Computed values

RbK2OF [P21/m]
functional: r2SCAN shifted to the HSE06 gap
refractive index at 589 nm for light polarized along b: 1.61
index of refraction at 11° to the a-axis for a wavelength of 589 nm: 1.65
589 nm refractive index for polarization 12° off the c-axis: 1.68

Ba3Co2RuO9 [Cm, No. 8]
functional: HSE06
theoretical Eg^dir: 2.69 eV

WO(P2O7) [Pnma]
functional: r2SCAN
formation energy from the elements: -2.24 eV per atom

MgIr2Ga [P4/mmm, No. 123]
functional: r2SCAN
mean atoms-in-molecules (AIM) charge on Mg: 1.63 e
mean atoms-in-molecules (AIM) charge on Ir: -1.19 e
mean atoms-in-molecules (AIM) charge on Ga: 0.76 e

Nb4AuB2S [P-6m2, No. 187]
functional: r2SCAN
400–700 nm absorption cross section per volume of a sphere in water in the small-particle limit: 13 μm²/μm³
700–1350 nm absorption cross section per volume of a sphere in water in the small-particle limit: 4.4 μm²/μm³

Hf4Ir5Zn [P4/mmm]
functional: r2SCAN
unscreened Drude ħω_p: 5.16 eV
lowest principal unscreened plasma frequency: 1.41 eV
lowest plasmon energy: 16.14 eV
solar absorptivity of the opaque material: 43 %
luminous transmittance of a 10 nm thick film: 31 %
spectral extent of optical hyperbolicity: 0.31 eV

FeCo2 [I4/mmm]
functional: r2SCAN
3d orbital population per Fe atom (occupied states): 6.7
occupied Fe 3d band centre relative to EF: -3.28 eV
3d orbital population per Co atom (occupied states): 7.7
occupied Co 3d band centre relative to EF: -2.97 eV

La2Pt4Ga3Ge [P-4m2]
functional: r2SCAN
Drude plasma energy ħΩ_p: 4.22 eV
√⟨v_F²⟩: 5.23 ×10⁵ m/s
ρ0λ product: 14.8 ×10⁻¹⁶ Ω m²
ħω_p,min: 2.56 eV
ωp,max: 4.85 eV
ρ × λ (best axis): 11.2 ×10⁻¹⁶ Ω m²

FeCo [Fd-3m, No. 227]
functional: r2SCAN
magnetization M: 2.34 Bohr magnetons per atom
experimental value: FeCo (ordered CsCl type, Pm-3m): saturation moment per atom 2.5 μB (298 K, atomically ordered, approximate value)

YVS3 [Pnma, No. 62]
functional: r2SCAN
avg. Bader vol. (Y): 14.1 Å3
avg. Bader vol. (V): 9.7 Å3
avg. Bader vol. (S): 24.2 Å3

RbLi2SbS4 [I-42m]
functional: r2SCAN+rVV10
ab-plane hole mass: 2.6 m_e
hole eff. mass (c direction): 3.1 m_e

SrCuIn6 [P4/mmm]
functional: r2SCAN
B0: 49 GPa

La4Pt5Au2 [P2/m, No. 10]
functional: r2SCAN
lightness in the CIE L*a*b* color space: 69
CIE a*: 1
CIELAB yellow-blue coordinate b*: -2
chroma C*: 3

RbSrScCl6 [P-31c, No. 163]
functional: r2SCAN+rVV10
4p orbital population per Rb atom (occupied states): 6.0
normalized first moment of the occupied Rb 4p projected density of states about the VBM: -8.03 eV
3d orbital population per Sc atom (occupied states): 1.5
3p orbital population per Cl atom (occupied states): 5.6
normalized first moment of the occupied Cl 3p projected density of states about the VBM: -0.96 eV

Ba2Pd3Cu [R-3m]
functional: r2SCAN
Ba-site Vzz: 0.45 ×10²¹ V/m²
η of the EFG at Ba: 0.00
abs(CQ) for Ba: 2.60 MHz
frequency of the uppermost Ba NQR line: 1.30 MHz
Pd-site Vzz: -13.1 ×10²¹ V/m²
η of the EFG at Pd: 0.58

Pr2W2O9 [P21/c]
functional: r2SCAN
mean atoms-in-molecules (AIM) charge on Pr: 2.32 e
mean atoms-in-molecules (AIM) charge on W: 3.11 e
mean atoms-in-molecules (AIM) charge on O: -1.21 e